When Ca5Zn4Ga in P4/mmm is calculated with r2SCAN, the average Ca Bader charge is 1.29 e, the average Zn Bader charge is -1.27 e and the average Ga Bader charge is -1.40 e.